Calculated properties

Compound, Space group, Case, Method, Remark, Result
trigonal Ca-Au-Zn-In compound Ca3Au4Zn2In2, P-3m1, "In_Au^{×} center (8-fold site), periodic cell with 33 atoms", r²SCAN, -, average nearest-neighbor outward relaxation at the defect site 0.107 angstrom; largest atomic shift in the host crystal 0.206 angstrom
rhombohedral sodium iridium sulfide NaIrS2, R-3m, "As_S center, substituted fraction x = 1/26", HSE, -, theoretical largest eigenvalue gap in the neighborhood of the Fermi level 1.256 eV; theoretical energy gap between occupied and unoccupied states 0.675 eV; total spin moment per cell 1 Bohr magnetons; largest local magnetic moment (spin contribution) 0.198 Bohr magnetons
monoclinic Sr-Pt-Li compound Sr2PtLi, Cm, -, r²SCAN, -, V/N 32.8 Å^3/atom
trigonal PtPbAsO6, P312, "O_i^{×} center, 27-atom supercell, referenced to the pure elements", r²SCAN, -, defect formation enthalpy ΔH_f 1.65 eV
trigonal Ca-Au-Ga compound CaAu6Ga2, P-31m, "Ca_Ga^{×} center, periodic cell with 27 atoms", r²SCAN, -, average nearest-neighbor outward relaxation at the defect site 0.198 angstrom; largest atomic shift in the host crystal 0.226 angstrom
monoclinic Sr2CuP2O8, C2/m, -, PBEsol+SOC, not the ground state, net magnetic moment μ 0.08 Bohr magnetons per atom
monoclinic FeOBr, P2/c, "Va_Br^{×} center, periodic cell with 24 atoms", HSE12, doubtful, theoretical largest eigenvalue gap in the neighborhood of the Fermi level 1.773 eV
rhombohedral SiP, R-3m, "2D sheet, layer count 2", vdW-DF2, -, EA 4.20 eV
monoclinic Cd4ZnSeTe4, Cm, "Va_Cd^{×} center (site 3 of 4), 30-atom supercell, referenced to the pure elements", GGA-PBEsol, -, defect formation enthalpy ΔH_f 2.42 eV
rhombohedral Co-Ag-Cu compound Co3AgCu3 (11-20) surface, R3m, 5.1 Å slab, EAM (force field), -, surface energy 1.68 J/m²
monoclinic Cu2Hg4Al2Te3Se5, Pm, -, optB88-vdW, -, theoretical E_g 0.00 eV
β-ZrSi, -, "Ge_Si center, substituted fraction x = 1/12", rev-vdW-DF2, doubtful: it includes the strain energy of another functional's geometry, substitution energy E_sub 0.36 eV